Computed values

- β-Si3N4(0001) with 6.0 NH2 and 6.0 NH per nm², band of the symmetric Si-Cl stretch of Cl bonded to Si (mixed with the skeletal bend at SiH bonded to two Cl and N; one mode per cell) at the reacting site after the step N-H* + SiHCl3 → N-SiHCl2* + HCl, 1.5 nm² cell: PBEsol (remark: not checked against measurements; the product may have lower forms; less sure, as it couples to atoms that were held) infrared intensity per cell for polarization perpendicular to the surface 16 km/mol
- adsorbate-free Ru(0001), band of the rock of CH3 bonded to Al (the lower in wavenumber of 2 such; one mode per cell) at the reacting site after the step AlMe3 → AlMe2* + Me*, A_cell = 1.0 nm²: r2SCAN+rVV10 (remark: not checked against measurements; the product may have lower forms) infrared intensity per cell for polarization perpendicular to the surface 0.1 km/mol
- α-cristobalite SiO2(101) with 4.9 single silanols per nm², band of the antisymmetric Hf-Cl stretch of Cl bonded to Hf (one mode per cell) at the reacting site before the step O-HfCl3* + MeOH → O-HfCl2(OMe)* + HCl (earlier: HfCl4 binds at O-H and loses Cl as HCl), 1.6 nm² cell: PBEsol (remark: not checked against measurements; less sure, as it couples to atoms that were held; rough, from few k-points) IIR per cell (in-plane, x + y) 140 km/mol
- H-saturated Si(100)-2×1 (two H per dimer, one on each Si), band of the skeletal bend at N bonded to two C and Hf (mixed with the skeletal bend at Hf bonded to five C, two N and Si; motion of the slab's own bonds; 2 modes per cell) at the reacting site after the step Si-H* + HfCp(NMe2)3 → Si-Hf(C5H5)(NMe2)2* + HNMe2, A_cell = 1.2 nm²: PBEsol (remark: not checked against measurements; the product may have lower forms; less sure, as it couples to atoms that were held) infrared intensity per cell for polarization perpendicular to the surface 0.9 km/mol